DFT results

Task: estimate the r2SCAN ΔSCF on r2SCAN+rVV10 geometries result for a surface Mo atom (bonded to 10 Mo, and to N of the adsorbate; 0.2 Å above the adsorbate-free surface's top heavy atom; one of 3 alike) beside intact adsorbed W(NtBu)2(NMe2)2 on pristine Mo(110) (surface coverage 0.65 nm⁻²) (remark: its lab check passed, but had no case like this; partly dissociated, with a bond stretched by over 18%; at best metastable, as a reacted form is lower).
Answer: Mo 3d5/2 core-level binding energy relative to EF (calibrated against one experimental peak) 227.87 eV, Mo 3d5/2 relative binding energy (substrate line set to zero) -0.03 eV, ΔBE_initial(Mo 3d5/2) vs. substrate peak 0.09 eV and final-state contribution to the Mo 3d5/2 core-level shift relative to the substrate peak -0.12 eV

Task: estimate the HSE06 ΔSCF on r2SCAN+rVV10 geometries result for a Mo atom (bonded to 6 F, and to O of the surface) of intact adsorbed MoF6 on hydroxylated m-HfO2(001) at a bridging OH coverage of 7.6 nm⁻² (surface coverage 0.95 nm⁻²) (remark: its lab check passed, but had no case like this; its calibration, in a metal, may not carry over; at best metastable, as a reacted form is lower; less sure, as electrons probably drifted into a level that the hole pulls down; functionals disagree widely; less sure for a transition metal in a compound).
Answer: Mo 3d5/2 core ionization energy (relative to the vacuum level of the surface with no adsorbate, calibrated using one experimental peak) 241.00 eV